{"formula": "tetragonal Ga2 Ge1 S1", "sg": "I-42d", "xc": "DD-r²SCANH with spin-orbit coupling", "computed bandgap [eV]": 1.49}
{"formula": "monoclinic F3 Li1 Sn1", "sg": "P2_1/c", "xc": "r²SCAN+rVV10", "ρ [g/cm³]": 4.38, "formation energy ΔEcp relative to the most competing phases [meV/atom]": 10, "cohesive energy per atom [eV per atom]": 4.29}